Computed values

Q: What does HSE give for a tantalum-for-hafnium substitution paired with a scandium-for-hafnium substitution in monoclinic hafnia (charge +1, spin 1/2, about C1 symmetry, nucleus: Sc with 7 O at 2.05 to 2.31 Å, part of the defect, 2.19 Å from the atom with the most spin)?
A: The spin density integrated over the atom's Voronoi cell is -0.009 electrons, the atomic s spin population ρs (PAW sphere) is -0.001 electrons, the p contribution to the site's PAW-sphere spin magnetisation is -0.002 electrons and the d contribution to the site's PAW-sphere spin magnetisation is -0.010 electrons.

Q: What does DD-PBE0 on HSE06 geometries give for a titanium-for-silicon substitution paired with silicon on the nitrogen site in beta-silicon nitride (space group P63/m) (charge +3, spin 1, on the N site with 3 Si at a mean 1.74 Å, about Cs symmetry, nucleus: Si with 4 N at 1.70 to 1.76 Å, 2.8 Å from the atom with the most spin)?
A: The spin density integrated over the atom's Voronoi cell is 0.009 electrons.

Task: estimate the r2SCAN on HSE06 geometries result for a zinc-for-tin substitution in cassiterite (tin dioxide) (charge -1, spin 1/2, about Cs symmetry, nucleus: Sn with 6 O at 2.06 to 2.07 Å, 4.8 Å from the atom with the most spin, mean of 2 alike).
Answer: spin density integrated over the atom's Voronoi cell 0.000 electrons

Task: estimate the DD-PBE0 on HSE06 geometries result for selenium at a substitutional site paired with gold at a substitutional site in silicon-I (charge 0, spin 1/2, about Cs symmetry, nucleus: Se with 3 Si at 2.42 Å and 1 Au at 2.76 Å, part of the defect, 2.76 Å from the atom with the most spin) (remark: sensitive to the k-mesh).
Answer: spin density integrated over the atom's Voronoi cell 0.010 electrons

Task: estimate the PBEsol on HSE06 geometries result for a cadmium-for-silicon substitution in 4H-silicon carbide (4H polytype, charge 0, spin 1, on the hexagonal site of Si, about Cs symmetry, nucleus: Si with 4 C at 1.84 to 1.89 Å, 1.84 Å from the atom with the most spin, mean of 2 alike).
Answer: spin density integrated over the atom's Voronoi cell 0.008 electrons

Task: estimate the HSE result for Pd on Ga's site in zinc-blende GaP (space group F-43m) (charge 0, spin 3/2, about Td symmetry, nucleus: Ga with 4 P at 2.36 Å, 5.45 Å from the atom with the most spin, mean of 6 alike) (remark: the ground state is unsure).
Answer: spin density integrated over the atom's Voronoi cell 0.000 electrons

Task: estimate the PBEsol on HSE06 geometries result for Ir on Zr's site in monoclinic ZrO2 (space group P21/c) (charge +1, spin 1, about C1 symmetry, nucleus: Zr with 7 O at 2.04 to 2.39 Å, 3.37 Å from the atom with the most spin) (remark: the ground state is unsure).
Answer: spin density integrated over the atom's Voronoi cell 0.005 electrons

Task: estimate the DD-PBE0 on HSE06 geometries result for a titanium-for-hafnium substitution paired with a fluorine-for-oxygen substitution in ordered Hf0.5Zr0.5O2 (space group Pc) (polar orthorhombic phase, Hf and Zr in alternate (001) planes, charge 0, spin 1/2, on the O site with 2 Hf and 1 Zr at a mean 2.11 Å, about C1 symmetry, nucleus: Zr with 7 O at 2.04 to 2.25 Å, 3.35 Å from the atom with the most spin).
Answer: spin density integrated over the atom's Voronoi cell 0.003 electrons

Q: What does HSE give for sulfur at a substitutional site paired with gallium at a substitutional site in diamond-cubic germanium (at the measured lattice, charge 0, spin 1/2, about C3v symmetry, nucleus: Ge with 4 Ge at 2.45 to 2.46 Å, 9.78 Å from the atom with the most spin, mean of 3 alike) (remark: the cell is far too small for this state; sensitive to the k-mesh)?
A: The spin density integrated over the atom's Voronoi cell is 0.003 electrons, the atomic s spin population ρs (PAW sphere) is 0.002 electrons and the p contribution to the site's PAW-sphere spin magnetisation is 0.001 electrons.

Q: What does DD-PBE0 on HSE06 geometries give for a lanthanum-for-zirconium substitution paired with a lanthanum-for-zirconium substitution in zircon (ZrSiO4) (charge +2, spin 2, about C2 symmetry, nucleus: La with 8 O at 2.30 to 2.73 Å, part of the defect, 4.85 Å from the atom with the most spin, mean of 2 alike) (remark: the defect's images may have set the spin's place)?
A: The spin density integrated over the atom's Voronoi cell is 0.009 electrons.

Task: estimate the DD-PBE0 on HSE06 geometries result for an oxygen interstitial paired with a fluorine interstitial in zinc-blende Si0.5Ge0.5 (space group F-43m) (an ordered alloy, charge 0, spin 1/2, about Cs symmetry, nucleus: Si with 1 O at 1.62 Å, 1 F at 1.69 Å and 2 Ge at 2.37 Å, 2.85 Å from the atom with the most spin) (remark: this charge is never the stable one; sensitive to the k-mesh).
Answer: spin density integrated over the atom's Voronoi cell 0.073 electrons

Task: estimate the HSE result for Hf on Al's site next to Ti on Al's site in wurtzite AlN (space group P63mc) (charge -1, spin 3/2, about C1 symmetry, nucleus: Ti with 4 N at 2.07 to 2.18 Å, part of the defect and with the most spin) (remark: the ground state is unsure).
Answer: spin density integrated over the atom's Voronoi cell 1.672 electrons, atomic s spin population ρs (PAW sphere) 0.022 electrons, p contribution to the site's PAW-sphere spin magnetisation 0.043 electrons and d contribution to the site's PAW-sphere spin magnetisation 1.375 electrons

Task: estimate the r2SCAN on HSE06 geometries result for a lithium interstitial paired with a carbon-for-oxygen substitution in α-quartz silica (space group P3221) (charge 0, spin 1/2, about C1 symmetry, nucleus: C with 3 Si at 1.83 to 1.86 Å, part of the defect and with the most spin).
Answer: spin density integrated over the atom's Voronoi cell 0.816 electrons

Task: estimate the HSE result for an aluminum-for-lanthanum substitution in A-lanthana (charge -1, spin 1/2, about Cs symmetry, nucleus: La with 7 O at 2.35 to 2.70 Å, 8.62 Å from the atom with the most spin) (remark: the cell is far too small for this state).
Answer: spin density integrated over the atom's Voronoi cell 0.003 electrons, d contribution to the site's PAW-sphere spin magnetisation 0.002 electrons and f-orbital spin population in the atom's PAW sphere 0.001 electrons

Task: estimate the r2SCAN on HSE06 geometries result for interstitial W in zinc-blende GaAs (space group F-43m) (charge +2, spin 1, about C3v symmetry, nucleus: Ga with 4 As at 2.38 to 2.53 Å and 1 W at 2.69 Å, 2.69 Å from the atom with the most spin, mean of 3 alike).
Answer: spin density integrated over the atom's Voronoi cell 0.022 electrons

Task: estimate the r2SCAN on HSE06 geometries result for a hafnium vacancy paired with silicon on the hafnium site in zircon-type hafnium silicate (charge -1, spin 1/2, about C1 symmetry, nucleus: Si with 4 O at 1.61 to 1.70 Å, 1.7 Å from the atom with the most spin).
Answer: spin density integrated over the atom's Voronoi cell -0.009 electrons

Task: estimate the PBEsol on HSE06 geometries result for a nitrogen-for-oxygen substitution paired with a gallium-for-magnesium substitution in cubic magnesium oxide (space group Fm-3m) (charge +1, spin 1/2, about C2v symmetry, nucleus: Mg with 5 O at 2.04 to 2.13 Å and 1 N at 2.17 Å, 2.17 Å from the atom with the most spin, mean of 4 alike).
Answer: spin density integrated over the atom's Voronoi cell 0.012 electrons

Q: What does r2SCAN on HSE06 geometries give for palladium at a substitutional site in cubic diamond (carbon) (charge +1, spin 1/2, about C3v symmetry, nucleus: Pd with 12 C at 1.85 to 2.56 Å, part of the defect, 1.86 Å from the atom with the most spin)?
A: The spin density integrated over the atom's Voronoi cell is 0.195 electrons.